DFT results

We ran SOGGA on TiNbTa₄Ni₂Al₁₆ [Fmm2] (remark: doubtful: it includes the strain energy of another functional's geometry) and found that its enthalpy of mixing ΔH_mix from the Fmmm end members TiTa₂NiAl₈ and NbTa₂NiAl₈ is 0.803 meV/atom.